DFT results

[GGA-PBEsol] Rh₂AlGaGe (Cm, #8): calculated electronic band gap = 0.00 eV
[GGA-PBEsol] Pb4Se3Te (P4/mmm), (110) surface, 9.3 Å film: EA = 3.93 eV
[r²SCAN] wurtz-stannite Cu₂ZnSiS₄, O_S (site 2 of 3), 1 in 16: substitution energy = -1.49 eV
[r²SCAN] ordered ZnS₀.₂Te₀.₁Se₀.₇ (P1, #1), close pair: calculated largest eigenvalue gap in the neighborhood of the Fermi level = 1.860 eV, calculated occupied-unoccupied gap = 1.860 eV
[HSE06+SOC] molybdite (MoO₃), Gd_Mo, 25% Gd: calculated largest eigenvalue gap in the neighborhood of the Fermi level = 2.196 eV, calculated occupied-unoccupied gap = 2.196 eV, total magnetic moment per cell = 5.951 Bohr magnetons, largest on-site spin moment = 6.805 Bohr magnetons, largest single-atom μ_orb (magnitude) = 0.011 Bohr magnetons [experiment: undoped MoO3 (Pnma): optical gap = 3.05 eV (approximate)]
[HSE] TiCuAl₂ (R3̄m, #166): calculated electronic band gap = 0.00 eV
[r²SCAN] MgCd₅S₄Te₂ (Cm, #8): a = 15.88 angstrom, b lattice parameter = 4.306 angstrom, c = 10.19 angstrom
[B3PW91] MgAgAs-type TiPtGe, Lu_Ti, 1 in 8 (remark: doubtful): total magnetic moment per cell = 0.250 Bohr magnetons, largest on-site spin moment = 0.028 Bohr magnetons
[LDA] TiNiZnIn (F4̄3m, #216), (110)-oriented surface, 4.4 Å film: electron work function = 4.66 eV
[HSE] HfPdGa₂ (Pnma, #62), (100)-oriented surface, 16.3 Å film (remark: doubtful: it includes the strain energy of another functional's geometry): surface formation energy = 1.86 J/m²
[HSE] ordered Sn₀.₂₅Ge₀.₆₈₇₅Si₀.₀₆₂₅ (P3m1, #156), V_Ge⁰ (site 1 of 11), 48-atom cell, from the pure elements (remark: doubtful: it includes the strain energy of another functional's geometry): formation energy = 3.05 eV
[HSE] RuAlGa (Fdd2, #43): calculated electronic band gap = 0.61 eV
[HSE] Hf2AsP (P63/mmc): N(E) within ~0.2 eV of E_F = 0.194 states/eV per atom
[SevenNet-0 (machine-learned potential)] ordered CoGa₀.₇₅Al₀.₂₅ (P4/mmm, #123): arithmetic mean of the Voigt and Reuss shear moduli = 63.31 GPa, VRH Young's modulus = 171.1 GPa, elastic stiffness c11 = 235.8 GPa, elastic stiffness c12 = 169.7 GPa, elastic stiffness c13 = 169.1 GPa, elastic stiffness c33 = 237.3 GPa
[MS1] Y₂CI₂ (P3̄m1, #164): calculated direct band gap = 1.159 eV
[MACE-MPA-0 (machine-learned potential)] TaRuCo (P6₃/mmc, #194): V/N = 14.1 Å³ per atom